Computed values

Formula & Symmetry & Method & Heat of formation [eV atom⁻¹] & measured \\
\hline
B1 Re3 & Cmcm, no. 63 & SevenNet-l3i5 (machine-learned potential) & -0.21 & - \\
C1 Si3 Sn2 & P3m1, no. 156 & r2SCAN & 0.37 & - \\
silicon(IV) oxide & Fddd, no. 70 & PBEsol & -2.87 & SiO2 (low quartz (α-quartz), P3121): formation enthalpy = -3.147 eV/atom (298 K) \\
Mg2 Mn3 O8 & Pmn2_1, no. 31 & PBE+U & -2.26 & - \\